Simulation summary

Calculations on rhombohedral HfGa$_8$C$_7$(10$\bar{1}$4) (R$\bar{3}$m, #166) with r2SCAN yield a r²SCAN adsorption energy E$_{ads}$ of molecularly adsorbed H$_2$ of -0.10 eV.
Calculations on rhombohedral RbBiSe$_2$(10$\bar{1}$4) (R$\bar{3}$m, #166) with r2SCAN yield a r²SCAN adsorption energy E$_{ads}$ of molecularly adsorbed H$_2$ of -0.05 eV.
With r2SCAN, we obtain for the (221) surface of Zr8N7 (C2/m) a r²SCAN adsorption energy E$_{ads}$ of molecularly adsorbed H$_2$ of -0.21 eV.
With r2SCAN, we obtain for tetragonal Fe$_5$SiB$_2$(001) (I4/mcm, #140) a r²SCAN adsorption energy E$_{ads}$ of molecularly adsorbed H$_2$ of -0.29 eV.
With r2SCAN, we obtain for monoclinic Ag$_3$VO$_4$(11$\bar{1}$) a r²SCAN adsorption energy E$_{ads}$ of molecularly adsorbed H$_2$ of -0.29 eV.
Calculations on triclinic Zr$_7$N$_8$($\bar{2}$12) (P$\bar{1}$, #2) with r2SCAN yield a r²SCAN adsorption energy E$_{ads}$ of molecularly adsorbed H$_2$ of -0.13 eV.
Calculations on chalcopyrite LiInTe$_2$(102) with r2SCAN yield a r²SCAN adsorption energy E$_{ads}$ of molecularly adsorbed H$_2$ of -0.09 eV.
Calculations on hexagonal TiCrC$_2$(10$\bar{1}$0) (P6$_3$/mmc, #194) with r2SCAN yield a r²SCAN adsorption energy E$_{ads}$ of molecularly adsorbed H$_2$ of -0.40 eV.